Calculated properties

HSE06 predicts that P42/nmc-phase ZrO2 whose cation sites are 12.5% In and whose O sites are 3.12% vacant, the vacancies compensating the dopant (stress-free, Zr28In4O62 SQS supercell, one configuration) (remark: not checked against measurements) has a min(apc, bpc, cpc) of 5.084 Å, a pseudocubic lattice parameter bpc, with apc ≤ bpc ≤ cpc of 5.094 Å and a pseudocubic long-axis length of 5.182 Å.
PBEsol on rescaled r2SCAN geometries gives (100) cleavage of In (space group I4/mmm) (body-centred tetragonal structure, cut between atomic planes 1.61 Å apart) (remark: not checked against measurements; in r2SCAN the structure is unstable, or nearly so, even before it's strained) a relaxed cleavage energy (sum over both faces, 1×1 cell) of 0.946 J/m2, a rigid decohesion energy (sum over both surfaces, no relaxation) of 0.983 J/m2 and a critical stress σc for rigid cleavage, estimated at the r²SCAN peak-stress opening of 4.99 GPa.
ωB97M-V//PBE0-D3(BJ) gives gaseous Co(OAc)2 a ground-state 2S+1 of 4.
r2SCAN predicts that Sn at the coincidence interface between Cu(111) and bcc Ta(110) (area per solute 0.78 nm², surface cell ratio 14:10, relative rotation 10.2°, residual Ta strain 3.1% / -2.7%) (remark: not checked against measurements; an idealized interface, with no sites tried inside the Ta; the conductor would break within itself first) has a free-surface segregation energy of a solute from a substitutional site in bulk Cu to the Cu fracture surface (negative if bound) of -1.48 eV.
r2SCAN+rVV10 predicts that α-PbO2-type TiO2 with 2 Gd for Ti and 1 O vacancy in 12 formula units (lowest arrangement found, stress-free, space group P1) (remark: not checked against measurements; the α-PbO2-type cell is partly reconstructed; the α-PbO2-type cell's phonons weren't tested) has a shortest unit-cell edge of 4.650 Å, a second-longest lattice constant of 5.045 Å, a longest unit-cell edge of 5.600 Å, a V/Z of 32.79 Å3 and a maximum atomic displacement from ideal positions of 0.78 Å.
rev-vdW-DF2 gives substitutional I at the Ti site 1.3 Å below the Al-terminated γ-TiAl(110) surface (iodine sits off-site in the relaxed structure, indices in the four-atom cell basis) (remark: metastable, as the impurity lies lower away from the site) a signed vertical distance of I above the clean slab's top atoms of 0.61 Å, a distance of I from the ideal lattice position of 1.92 Å, a d_min(I–Al) of 2.92 Å, a d_min(I–Ti) of 3.26 Å, a partial charge on I from Bader analysis of -0.81 e and a maximal displacement magnitude among host atoms of 0.52 Å.
rev-vdW-DF2 gives CH3CCH(a) → CH3C(a) + CH(a), RhAl(110), Al/Rh termination a TS bond distance of the cleaving C–C bond of 2.24 Å, a magnitude of the TS imaginary frequency with the slab atoms held fixed of 301 1/cm, a net atomic Bader charges summed over the adsorbate in the transition state of -1.58 e and an E_ZPE(TS) − E_ZPE(IS) of -0.09 eV.
transition-state theory on r2SCAN+rVV10 predicts that the reaction SiHCl3(g) + H* → SiHCl2* + HCl(g) (exchange with a surface group; the two bonds swap partners) at a surface Si atom at a step's edge on H-covered Si(001)-2×1 with unrebonded SB steps (4.73 nm² cell) (remark: not checked against measurements) has a log10(k/s⁻¹) from the adsorbed state at 800 °C of 1.8.
HSE06 gives S on Se's site in free-standing monolayer 1T-SnSe2 a stable charge state at midgap Fermi level of 0.00 e and a one and only stable charge state of 0.00 e.
DD-PBE0 on HSE06 geometries gives the Cu-Al pair (Cu_i–Al_Si) in alpha-quartz SiO2 (space group P3_221) (charge -1, spin 1/2, about C2 symmetry, nucleus: Si with 4 O at 1.65 to 1.72 Å and 1 Cu at 2.30 Å, 2.3 Å from the atom with the most spin) (remark: this charge is never the stable one; the isotropic part lacks core polarization) an isotropic hyperfine constant a(²⁹Si) of -373 MHz and an A_dip(²⁹Si) (A∥ = A_iso + 2A_dip) of -25.3 MHz.
r2SCAN ΔSCF on r2SCAN+rVV10 geometries predicts that a Si atom (in C5H16NSi, which has no bond to the surface; bonded to 3 C and N) of reacted SiMe3(NMe2) (turned into C5H16NSi (with H from the slab, with no bond to the surface)) on hydroxylated anatase TiO2 (001) facet with 4.7 singly coordinated OH groups per nm² (0.78 nm⁻² coverage) (remark: not checked against measurements; the real surface's full reconstruction is left out; other products may be lower) has a binding-energy shift ΔEB of the Si 2p3/2 level from that of Si bound to N and 3 C in gaseous (CH3)3SiN(CH3)2 of 1.50 eV, an initial-state part of the Si 2p3/2 shift (relative to Si bonded to N and 3 C in gaseous SiMe3(NMe2)) of 2.38 eV and a final-state (screening) part of the Si 2p3/2 shift (relative to Si bonded to N and 3 C in gaseous SiMe3(NMe2)) of -0.88 eV.
r2SCAN+rVV10 predicts that polar orthorhombic (Pca21) Hf0.5Zr0.5O2 with Ge on 6.25% of the cation sites (clamped to the polar phase's (111) plane at +1% biaxial strain, in its own lowest orientation, one quasi-random Hf15Zr15Ge2O64 cell) (remark: not checked against measurements) has a min(apc, bpc, cpc) of 5.029 Å, a pseudocubic lattice parameter bpc, with apc ≤ bpc ≤ cpc of 5.059 Å and a pseudocubic long-axis length of 5.309 Å.
LDA gives P21/c Hf0.5Zr0.5O2 with 3.12% of the cations replaced by Mg, charge-balanced by O vacancies at 1.56% site concentration (stress-free, Zr16Hf15MgO63 SQS supercell, one configuration) (remark: not checked against measurements) a mean optical dielectric constant of 5.06.
r2SCAN gives an O atom (bonded to 1 Ga and 2 Zn; 2.69 Å from the defect) at an O vacancy holding two H (charge 0; as two H on metals; the missing O was bonded to 1 In and 3 Zn; nearest metals Zn at 1.9 Å, Zn at 2.1 Å, Zn at 2.3 Å, In at 2.6 Å and Zn at 3.1 Å) in amorphous oxide with a metal composition of In:Ga:Zn = 1:1:4 (remark: not checked against measurements; a learned potential made the glass; with the core hole its sign may differ) an O 1s binding energy shift without final-state effects, relative to the O average in the defect-free film of -0.26 eV and an O 1s binding energy shift in the initial-state approximation, relative to the same atom without the defect of -0.06 eV.
r2SCAN predicts that a Zn atom (bonded to 5 O; 3.78 Å from the defect) at an O vacancy holding two H (charge 0; as two H on metals; the missing O was bonded to 4 In; nearest metals In at 2.1 Å, In at 2.3 Å, In at 2.3 Å, In at 2.5 Å and Zn at 3.5 Å) in reduced-density amorphous InGaZnO4 (ρ = 5.53 g cm⁻³) (remark: such values missed their lab check; a learned potential made the glass; the structure isn't a minimum in HSE06; the sign means little, as η is near 1) has a ⁶⁷Zn quadrupole coupling C_Q (eQV_zz/h) of -6.4 MHz and a quadrupolar asymmetry of 0.97.
CCSD(T)//PBE0-D3(BJ) gives the gas-phase reaction SiMe2(OH)2 → SiMe2(OH) + OH (remark: not checked against measurements) a bond strength as the dissociation enthalpy at T = 298 K of 561.9 kJ mol⁻¹.
HSE06 predicts that a substitutional B impurity at the C site (B_C) in 4H-SiC (space group P6_3mc) (4H polytype, charge +1, spin 1, on the quasi-cubic site of C, about Cs symmetry, nucleus: C with 4 Si at 1.88 to 1.90 Å, 3.09 Å from the atom with the most spin, mean of 4 alike) (remark: the ground state is unsure) has an isotropic ¹³C hyperfine coupling constant of 5.07 MHz, an anisotropic ¹³C HFC A_aniso (A∥ = A_iso + 2A_aniso) of 3.66 MHz, a Voronoi spin population of the atom of 0.077 electrons, a s-projected spin magnetization within the atom's PAW sphere of 0.003 electrons and a p-projected spin magnetization within the atom's PAW sphere of 0.047 electrons.
rev-vdW-DF2 predicts that Al(N(CH3)3) adsorbed on Al-terminated Al3Ti(110) has a net QTAIM charge on the adsorbate of 0.20 e, a work-function difference between the surface with and without the adsorbate, one adsorbate per 1.4 nm² of -1.23 eV and a harmonic ν_max of the adsorbate of 3036 1/cm.
r2SCAN predicts that Zn/Zr co-substituted wurtzite AlN with cation-site fractions of 25% Zn and 25% Zr (σ = 0, Al24Zn12Zr12N48 SQS (one configuration), lowest path found for P reversal of 48 f.u., no constraint on the path) (remark: not checked against measurements) has a polarisation switching barrier of 57.4 meV per formula unit.
PBEsol predicts that Li migration by the interstitial mechanism in zinc-blende AlAs (space group F-43m) (path: the lowest for long-range travel, charge +1) (remark: not checked against measurements) has a lowest eigenvalue of the saddle-point elastic dipole tensor relative to the orientation-averaged ground state (positive for lattice expansion) of -0.6 eV, a middle principal value of the elastic dipole difference between the transition state and the orientational average of the ground state, positive for expansion of 1.8 eV and a ΔP_max, largest principal elastic dipole of the transition state after subtracting the orientation-averaged ground-state dipole (positive for dilatation of the crystal) of 1.8 eV.
r2SCAN+rVV10 gives an O atom (bonded to 2 H, and to Ru of the surface) of intact adsorbed H2O on clean (110)-oriented RuAl surface (1.00 nm⁻² coverage) a bond length d(O-H) of 0.96 Å, an oxygen–ruthenium bond distance to the surface of 2.30 Å and a height above the topmost non-hydrogen atom of the adsorbate-free surface of 2.4 Å.
PBEsol ΔSCF on r2SCAN+rVV10 geometries gives a Cl atom (bonded to 3 Ru of the surface) of reacted SnCl4 (split into Cl3Sn (on O and Ru) and Cl (on Ru)) on O-precovered Ru(0001) (0.25 ML, hcp sites, 2×2) (0.99 nm⁻² coverage) (remark: its lab check passed, but had no case like this; other products may be lower) a Cl 2p3/2 core-level binding energy (CLBE, Fermi-level reference, aligned to one measured peak) of 198.61 eV.
RPBE//rev-vdW-DF2 predicts that the HBr* + O* -> OH* + Br* step on the Mo(110) slab has an activation barrier with respect to the separately adsorbed reactants of 0.07 eV.
r2SCAN+rVV10 predicts that a surface Ni atom (bonded to 6 Al and 4 Ni, and to C of the adsorbate; 0.1 Å below the adsorbate-free surface's top heavy atom) beside intact adsorbed HCOOH on bare NiAl(110) (coverage 1.08 per nm²) has a smallest bond length d(Ni–Al) of 2.41 Å, a Ni-Al bond length (max) of 2.68 Å, a shortest Ni-Ni bond distance of 2.76 Å, a max. Ni-Ni bond distance of 3.01 Å and a substrate–adsorbate bond distance d(Ni–C) of 1.96 Å.